First-principles data

When C on the Si site neighboring C on the Si site in 4H-carborundum (ground-state configuration in each charge state) is calculated with DD-r2SCAN (remark: not checked against measurements), the min eig(Pij), elastic dipole tensor, q = +1, EF − E_VBM = 0 (positive for expansion) is -31.1 eV, the intermediate principal component of the defect elastic dipole in charge state +1, Fermi energy at the valence-band maximum, positive for a defect that expands the host is -25.9 eV and the elastic dipole tensor, max. principal value (q = +1, EF at VBM, > 0 for expansion) is -10.2 eV.